Within HSE, ZnGa₂Se₄ (zinc selenogallate) (space group I4̄, no. 82) (with +3% equibiaxial strain applied parallel to (001)) is found to have a calculated largest energy gap near the Fermi level of 2.166 eV and a calculated energy gap between occupied and unoccupied states of 2.166 eV. Experimentally, unstrained ZnGa2Se4 (defect chalcopyrite, I-4) has a band gap of 2.2 eV (298 K, approximate).

Within GGA-PBE, Cu_Cd in AlInCdO₄ (space group Imma, no. 74) (1 in every 4 substituted) is found to have a calculated largest energy gap near the Fermi level of 0.651 eV and a calculated energy gap between occupied and unoccupied states of 0.209 eV.

Within vdW-DF2, NiPS₃ (nickel thiophosphate) (space group C2/m, no. 12) is found to have a calculated largest energy gap near the Fermi level of 0.680 eV and a calculated energy gap between occupied and unoccupied states of 0.680 eV. As measured, it has a band gap of 1.6 eV (monoclinic, approximate).

Within LDA, C_N in willemite-II trisilicon tetranitride (space group I4̄3d, no. 220) (1 in every 16 substituted) is found to have a calculated largest energy gap near the Fermi level of 2.534 eV and a calculated energy gap between occupied and unoccupied states of 0.482 eV. When undoped Si3N4 (amorphous) is measured, the band gap is 5.0 eV (stoichiometric).

Cd_Li (site 5 of 6) in Pb₂Li₆NaKO₈ (space group P1, no. 1) (1 in every 12 substituted) was studied in optB88-vdW, where its calculated largest energy gap near the Fermi level equals 1.317 eV and its calculated energy gap between occupied and unoccupied states equals 0.000 eV.

Within HSE, AlNi₂Ti₂P (space group R3m, no. 160) is found to have a calculated largest energy gap near the Fermi level of 0.679 eV and a calculated energy gap between occupied and unoccupied states of 0.679 eV.

Within GGA-PBE, Zr_Y in Al₂YLaO₆ (space group R32, no. 155) (1 in every 4 substituted) is found to have a calculated largest energy gap near the Fermi level of 3.917 eV and a calculated energy gap between occupied and unoccupied states of 0.000 eV.

GeTiO₄ (space group Cmmm, no. 65) was studied in SCAN, where its calculated largest energy gap near the Fermi level equals 1.674 eV and its calculated energy gap between occupied and unoccupied states equals 1.674 eV.